r2SCAN run on Ce₂Rh₆P (Fm3̄m) finished: absorption of a small sphere in water (400 to 700 nm) = 9.2 μm²/μm³, absorption of a small sphere in water (700 to 1350 nm) = 4.7 μm²/μm³